First-principles data

Compound & Symmetry & Case & Theory & Remark & Result \\
\hline
a-Ga-Zn-O (Ga:Zn = 2:1) containing an O_i defect & - & at a site where it rests at charge 0 as a peroxide ion, with O bonded to Zn at 1.94 Å, Ga at 2.20 Å, and O bonded to Ga at 1.90 Å, Zn at 2.00 Å & HSE06 (relaxed in HSE06) & a learned potential made the glass; not checked against measurements, and a related check on crystals missed; the RPA puts such levels lower in energy; one site in one model & transition level below conduction band (0/-2) 1.29 eV \\
clean C54-TiSi$_{2}$(001) & - & reaction [C5H4N]* + MoO2Cl2 → Cl* + [C5H4N]MoO2Cl* at a full inhibitor layer of pyridine (bound by pyridine → C5H4N* + H*; 3.8 per nm²), cell footprint 1.57 nm² & rev-vdW-DF2//r2SCAN+rVV10 & not checked against measurements; the slab has a lower form & reaction energy (from the separated reactants to the adsorbed products) -0.09 eV \\
bixbyite indium oxide & No. 206 & H incorporated on the O sublattice, q = +1, n$_{def}$ = 1 × 10²⁰ cm⁻³, no scattering by free carriers & HSE06 (partly with r2SCAN force constants) + T-matrix and Boltzmann transport & the same calculation in r2SCAN missed its lab check on dopants that give free carriers; the defect's scattering is probably a little low; rough, as an atom is too loosely held to be harmonic & lattice thermal conductivity at 200 K 14.8 W/(m K); lattice thermal conductivity at 400 K 7.68 W/(m K); lattice thermal conductivity at 600 K 5.47 W/(m K) \\
gas-phase dissociative electron attachment e⁻ + GaMe2(OSiH3) → GaMe2 + SiH3O⁻ & - & - & r2SCAN-D4//ωB97X-D3(BJ) & not checked against measurements & thermochemical threshold energy at 0 K 1.63 eV \\
gas-phase reaction SnF$_{2}$Cl$_{2}$⁻ → SnFCl$_{2}$ + F⁻ & - & - & ωB97M-V//ωB97X-D3(BJ) & not checked against measurements & dissociation energy at 0 K 3.80 eV \\
gas-phase dissociative ionization e⁻ + Hmmp → CH3OCHC(CH3)2OH + H⁺ + 2 e⁻ & - & parent molecule: 1-methoxy-2-methyl-2-propanol & PBE0-D3(BJ)//ωB97X-D3(BJ) & - & thermochemical threshold energy at 0 K 17.54 eV \\
amorphous indium-gallium oxide (3:1 In:Ga) & - & O atom (bonded to 2 In and 1 Ga; 3.76 Å from the defect) at an O vacancy (charge +2; the missing O was bonded to 3 In; nearest metals In at 2.3 Å, In at 2.5 Å, In at 2.6 Å, In at 2.6 Å and Ga at 3.5 Å) & r2SCAN & such values missed their lab check; a learned potential made the glass & quadrupole coupling C_Q of ¹⁷O -3.65 MHz; field-gradient asymmetry η 0.50 \\
reaction in which HF$_{2}$⁻ cleaves the Ti–N bond of Ti(OH)$_{3}$-NHTi(OH)$_{3}$, a model fragment of an oxidised titanium nitride surface, in an aqueous medium & - & 3 additional explicit water molecules, 1 M etchant, pathway in which the metal first binds the incoming group & ωB97M-V/C-PCM//B3LYP-D4 & this method missed its lab check; includes the metal's uptake of water; the metal may hold too few waters; forms with a further bridge, which can be much lower, were left out & Gibbs energy of the reactant complex relative to the separated reactants (25 °C) -3.4 kJ/mol; Gibbs energy of the first transition state relative to the separated reactants (Ti-F forms, 25 °C) 7.7 kJ/mol; Gibbs energy of the first intermediate relative to the separated reactants (with the bond whole and a new group other than water on the metal, 25 °C) -44.8 kJ/mol; Gibbs energy of the second transition state relative to the separated reactants (Ti-F forms, 25 °C) -38.0 kJ/mol; Gibbs energy of the second intermediate relative to the separated reactants (with the bond whole and a new group other than water on the metal, 25 °C) -90.4 kJ/mol; Gibbs energy of the third transition state relative to the separated reactants (Ti-N breaks, 25 °C) -63.2 kJ/mol \\
Pca2_1 ZrO$_{2}$ (001) slab in vacuum (6 cation layers) & - & in-plane lattice biaxially strained by -3%, c is the polar axis, negative face decorated with H⁺ and positive face with OH⁻, each at 1 per 25 Å² & r2SCAN+rVV10 & not checked against measurements & effective coordination number in cation layer 1 (counted from the polarization's positive face) 5.6; effective coordination number in cation layer 2 (counted from the polarization's positive face) 6.7; effective coordination number in cation layer 3 (counted from the polarization's positive face) 6.7; effective coordination number in cation layer 4 (counted from the polarization's positive face) 6.8; effective coordination number in cation layer 5 (counted from the polarization's positive face) 6.6; effective coordination number in cation layer 6 (counted from the polarization's positive face) 5.8 \\
ceria (CeO$_{2}$) & No. 225 & interstitial Cl atom, growth conditions chosen to minimise the dopant's formation energy, Cl chemical potential -1.2 eV referenced to the element & r2SCAN with HSE06 band edges & a lower state may be missing; an unsure finite-size correction; not checked against measurements & formation energy with Fermi level at valence band top (charge +5) 1.01 eV; formation energy with Fermi level at valence band top (charge +4) 1.61 eV \\
Al$_{2}$Lu & No. 227 & Lu self-interstitial, lowest-energy non-dumbbell interstitial found, in an open site & PBEsol + dilute-defect thermodynamics with r2SCAN vibrations & not checked against measurements & log10 of the equilibrium concentration per lattice site at 400 °C (stoichiometric crystal) -39.5; log10 of the equilibrium concentration per lattice site at 400 °C (0.2 at.% excess Al) -44.4; log10 of the equilibrium concentration per lattice site at 400 °C (0.2 at.% excess Lu) -34.6 \\
polar orthorhombic (Pca2_1) HfO$_{2}$, Al on 6.25% of cation sites, compensating O vacancies on 1.56% of O sites, uncompensated O vacancies on 3.12% of O sites & - & zero stress, single Hf$_{30}$Al$_{2}$O$_{61}$ SQS, single domain, axis 1 ∥ long axis, axis 3 ∥ P (fluorite reference) & HSE06 & not checked against measurements & elastic constant C44 85 GPa; elastic constant C55 72 GPa; elastic constant C66 111 GPa \\
Ir (iridium) & No. 225 & freestanding 0.22 nm thick membrane with (111) surface orientation, made, 1-atomic-layer slab, [1$\bar{2}$1] transport direction, 300 K & PBEsol on rescaled r2SCAN geometries & not checked against measurements; the relaxation wasn't fully converged & ballistic conductance per width 10.0 G₀/nm; ballistic conductance per cross-sectional area 3.51 ×10¹⁵ S/m²; ratio to the bulk's ballistic conductance per area 1.73; ratio to the bulk's conductivity (at the same constant relaxation time) 1.59; share of the ballistic conductance in the majority spin channel 34 % \\
gaseous MoBr(CO)2⁺ & - & triplet, cation of: bromodicarbonylmolybdenum & ωB97X-D3(BJ) & a ground state's spin is unsure & zero-point energy 0.468 eV; lowest harmonic wavenumber 70 cm-1; highest harmonic wavenumber 2238 cm-1 \\
dissociation of adsorbed Al(N(CH$_{3}$)$_{2}$)2Br into adsorbed Al(N(CH$_{3}$)$_{2}$)2 and Br on Al-terminated Al$_{3}$Ti(110) & - & - & rev-vdW-DF2 & - & Al-Br distance in the transition state (breaking bond) 3.15 Å; magnitude of the transition state's imaginary frequency (rigid slab) 41 cm-1; net Bader charge on the adsorbate in the transition state -1.40 e; zero-point correction to the forward barrier -0.03 eV \\
amorphous In-Ga-Zn oxide (In:Ga:Zn = 1:1:4) & - & O atom (bonded to 1 In, 1 Ga and 1 Zn; 3.72 Å from the defect) at interstitial H (charge -1; as H on metal; nearest metals Ga at 1.6 Å, In at 2.2 Å, Zn at 2.5 Å, In at 3.4 Å and Ga at 3.5 Å) & r2SCAN & such values missed their lab check; a learned potential made the glass; usually not the lowest form at this charge; includes a lasting rearrangement of the glass & quadrupole coupling C_Q of ¹⁷O 4.16 MHz; field-gradient asymmetry η 0.61 \\
the gas-phase dissociative ionization e⁻ + Ti(OtBu) → Ti⁺ + OtBu + 2 e⁻ & - & - & CCSD(T)//ωB97X-D3(BJ) & not checked against measurements; a ground state's spin is unsure; spin-contaminated & thermochemical threshold energy at 0 K 11.31 eV \\
O vacancy near the interface of HfO$_{2}$ on SiO$_{2}$ on Si(110) & - & 2.5 Å into the amorphous SiO2 from interface 1, the upper (110) face of Si against SiO2, at a site bonded to 2 Si, Fermi level at the VBM of Si, against O2 molecules & HSE06 & one site in one model; not converged with the cell's size; not checked against measurements & formation energy (charge +2) 4.95 eV; formation energy (charge +1) 6.28 eV \\
bare tungsten(110) & - & reaction Mo(NMe2)4 → C8H23MoN4* + H* (by C-H scission; Mo(NMe2)4 = tetrakis(dimethylamido)molybdenum) at a full inhibitor layer of (dimethylamino)trimethylsilane (bound by SiMe3(NMe2) → SiC5H14N* + ½ H2; 2.0 per nm²), 1.48 nm² supercell, gas pressure 10 Pa & transition-state theory on optB88-vdW//r2SCAN+rVV10 & not checked against measurements; a product has no bond to the surface, and might desorb; an unconfirmed saddle; with estimated vibrations & log10 of the net rate per site in s⁻¹, ignoring competing reactions (150 °C) -15.5; log10 of the net rate per site in s⁻¹, ignoring competing reactions (250 °C) -13.7; log10 of the net rate per site in s⁻¹, ignoring competing reactions (350 °C) -12.5 \\
monoclinic HfO2 & P21/c & Mo on Hf's site, net spin 2 μB at charge -2 and 1 μB at charge -3 & r2SCAN & one charge is never the lowest (negative U); one charge would lose its carrier to a band; such energies were too low in their lab check & vertical photoionization energy (electron release from charge -3) 1.08 eV \\
beta-gallium oxide & - & As incorporated on the O sublattice, O site, CN = 3 (Ga), d$_{avg}$ = 1.91 Å, M = 0 μB (q = +3), 1 μB (q = +2), metastable at q = +3 & HISS & it has rearranged away from the named sites; one charge is never the lowest (negative U); such values missed their lab check & relaxation energy (charge +3, from the geometry of charge +2) 2.22 eV; Huang Rhys factor (charge +3, from the geometry of charge +2) 44; effective phonon energy (charge +3, along the +3/+2 configuration coordinate) 48 meV; relaxation energy (charge +2, from the geometry of charge +3) 2.06 eV; Huang Rhys factor (charge +2, from the geometry of charge +3) 66; effective phonon energy (charge +2, along the +3/+2 configuration coordinate) 28 meV \\
CF$_{2}$O(ads) on Co(0001) & - & - & detailed balance with unit sticking on optB88-vdW//rev-vdW-DF2 & the same calculation in rev-vdW-DF2 missed its lab check on binding energies & log10 of the desorption rate constant in s⁻¹ (200 °C) 11.3; log10 of the desorption rate constant in s⁻¹ (300 °C) 12.2; log10 of the desorption rate constant in s⁻¹ (400 °C) 12.8 \\
the reactant complex of the gas-phase oxidative addition Rh(EtCp) + NH3 → RhH(EtCp)(NH2) & - & triplet & ωB97X-D3(BJ) & - & N-H distance (bond that the reaction breaks) 1.01 Å; N-H Mayer bond order (bond that the reaction breaks) 0.98; Rh-N distance (bond that the reaction forms) 2.20 Å; Rh-N Mayer bond order (bond that the reaction forms) 0.34; Rh-H distance (bond that the reaction forms) 2.70 Å; Rh-H Mayer bond order (bond that the reaction forms) 0.00 \\
reaction Al(Me-amd)* → Al* + Me-amd* on Al-terminated RuAl(100) & - & Me-amd: N,N'-dimethylacetamidinate & r2SCAN+rVV10//rev-vdW-DF2 & this method puts whole depositions too far uphill & reaction energy (each species adsorbed separately) -0.23 eV \\
tetragonal ZrO$_{2}$ (P42/nmc) whose cation sites are 3.12% Gd and 3.12% Ga and whose O sites are 1.56% vacant for charge compensation & - & zero pressure, one Zr$_{30}$GdGaO$_{63}$ SQS & PBEsol & not checked against measurements & shortest edge of the pseudocubic cell 5.076 Å; middle edge of the pseudocubic cell 5.080 Å; longest edge of the pseudocubic cell 5.169 Å \\
the gas-phase dissociative ionization e⁻ + SiCl2(NEtMe) → SiCl2⁺ + NEtMe + 2 e⁻ & - & - & PBE0-D3(BJ)//ωB97X-D3(BJ) & not checked against measurements & thermochemical threshold energy at 0 K 11.76 eV \\
β-silicon nitride & - & Re incorporated on the Si sublattice, total magnetic moment 1 μB for q = +2 and 2 μB for q = +1 & HISS & such values missed their lab check & vertical emission energy if radiative (electron capture at charge +2) 4.76 eV; vertical photoionization energy (electron release from charge +1) 6.47 eV; vertical emission energy if radiative (hole capture at charge +1) 0.15 eV; vertical photoionization energy (hole release from charge +2) 1.87 eV \\
Hf$_{0.5}$Zr$_{0.5}$O$_{2}$:(In,Ta) in the polar Pca2₁ phase, on 3.12% and 3.12% of cation sites respectively & - & stress-free cell, one SQS of composition Hf$_{15}$Zr$_{15}$InTaO$_{64}$, uniform +P to -P reversal, polar ↔ spacer layers & r2SCAN & not checked against measurements; another path to the same state is lower & switching barrier 59.4 meV per formula unit \\
isolated neutral Li–Mn atom pair & - & unrestricted formalism, lowest electronic state obtained & scalar-relativistic r2SCAN & - & net number of unpaired spins (0.07 Å apart) 2; net number of unpaired spins (0.1 Å apart) 2; net number of unpaired spins (0.125 Å apart) 2; net number of unpaired spins (0.15 Å apart) 2; net number of unpaired spins (0.2 Å apart) 2; net number of unpaired spins (0.25 Å apart) 2 \\
low-density amorphous InGaZnO$_{4}$ (5.53 g/cm³) & - & O atom (bonded to 1 In and 2 Zn; 3.62 Å from the defect) at an O vacancy (charge +2; the missing O was bonded to 2 In, 1 Ga and 1 Zn; nearest metals Ga at 2.2 Å, In at 2.3 Å, In at 2.6 Å, Zn at 3.7 Å and Zn at 3.7 Å) & r2SCAN & not checked against measurements; a learned potential made the glass; includes a lasting rearrangement of the glass; without the cell's charged background, about 0.2 eV higher per unit of positive charge; with the core hole its sign may differ & initial-state O 1s binding-energy shift (relative to its element's mean in the defect-free film) -0.27 eV; initial-state O 1s binding-energy shift (relative to the same atom without the defect) -0.32 eV \\
bare Cu$_{2}$O(111) surface & - & ordered monolayer of the sulfonic acid C18H38O3S (R-SO3H → RSO3* + H*, R = octadecyl, H* on a surface anion), 1-molecule cell, 3.23 molecules/nm² & rev-vdW-DF2 & this kind of calculation missed its lab check; a non-stoichiometric surface may be more stable; includes a rearrangement of the surface & monolayer thickness (from the uncoated surface's top atom to the molecules', not counting H) 16.2 Å \\
bare Ru(0001) as against amorphous SiO$_{2}$ with 4.1 × 10¹⁴ OH/cm² & - & initial uptake of pentakis(dimethylamido)tantalum after the inhibitor (dimethylamino)trimethylsilane (100 Pa; a full layer wherever it stays), precursor partial pressure 10 Pa & transition-state theory on optB88-vdW//r2SCAN+rVV10 (no better than guessing on published processes) & r2SCAN+rVV10 missed its lab check on sticking probabilities; first steps on ideal surfaces, not a film's selectivity; one patch of a glass that a learned potential made; the slab has a lower form; this approach missed its lab check on selectivity; uptake on Ru(0001) may be too high; uptake on SiO2 may be too high & log10 of the uptake rate on Ru(0001) over that on SiO2 (150 °C) 28.5; log10 of the uptake rate on Ru(0001) over that on SiO2 (250 °C) 22.7 \\